| crystal | symmetry | case | functional | surface energy [J/m²] |
|---|---|---|---|---|
| Pt5InSi | P4/mmm | (113) surface | r2SCAN | 1.7 |
| ErPtSi | No. 62 | (201) surface | r2SCAN | 1.6 |